{"compound": "a-InGaZnO₄ terminated by OH at an areal density of 6.9 nm⁻²", "system": "band of the O-H stretch of OH bonded to Ga (one mode per cell) at the reacting site after the step O-H* + O-AlMe2* → (O)2AlMe* + CH4 (earlier: AlMe3 monomer binds at O-H and loses Me as CH4), cell covering 1.2 square nanometres", "method": "PBEsol", "remark": "not checked against measurements; one small patch, and a learned potential made the glass; another conformer than in r2SCAN+rVV10; the product may have lower forms", "IIR per cell (E ⊥ surface) [km/mol]": 11}
{"compound": "pristine GaN(101̄0)", "system": "band of the Ga-N stretch of N bonded to three Ga and Hf (mixed with the symmetric Hf-N stretch of N bonded to three Ga and Hf; the higher in wavenumber of 2 such; one mode per cell) at the reacting site after the step HfCl4 → HfCl3* + Cl*, cell covering 1.0 square nanometres", "method": "rev-vdW-DF2", "remark": "not checked against measurements; the product may have lower forms", "IIR per cell (E ⊥ surface) [km/mol]": 28}
{"compound": "α-cristobalite SiO₂(101) with a single-silanol density of 4.9 nm⁻²", "system": "band of the Si-O stretch of OH bonded to Si (mixed with the motion of the slab's own bonds; the lower in wavenumber of 2 such; 2 modes per cell) at the reacting site after the step O-H* + SiMe3(NEt2) → O-SiMe2(NEt2)* + CH4, cell covering 1.6 square nanometres", "method": "r2SCAN+rVV10", "remark": "not checked against measurements; the product may have lower forms", "IIR per cell (E ⊥ surface) [km/mol]": 110}
{"compound": "otherwise H-covered Si(110)", "system": "band of the Si-H stretch of SiH bonded to Si (one mode per cell) at the reacting site after the step Si2H5* → SiH* + SiH4(g) (at two bonded surface atoms (Si-Si2H5 and Si-H)), 1.3 nm² cell", "method": "r2SCAN+rVV10", "remark": "not checked against measurements; the product may have lower forms", "IIR per cell (E ⊥ surface) [km/mol]": 2.8}